Within PET-OMAD-S (machine-learned potential), ordered PbSi3.5Ge0.5 (Cm, no. 8) is found to have a G_VRH of 33.98 GPa, a modulus of elasticity (Hill average) of 87.01 GPa, an ω_max(Γ) of the simulation cell of 472.4 cm⁻¹, an excess enthalpy over a mechanical mixture of Imm2 PbSi4 and Imm2 PbGe4 of -7.804 meV per atom, a ν (Hill average) of 0.280 and a polycrystalline longitudinal sound velocity of 4.801 km/s.